Formula  Symmetry  Case  Method  Magnetic moment [μB per atom]
SrMnBi2  I-4m2, no. 119  at 1.5 GPa  GGA-PBEsol  0.00
Pd8Mn  I4/mmm, no. 139  spins antiparallel between neighbouring (110) planes  r²SCAN  0.00
Rh4NiCu5  P3m1  +0.5% biaxial strain in the (0001) plane  HISS  0.49
Lu2TiNbO7  Cmcm  -  GGA-PBEsol  0.09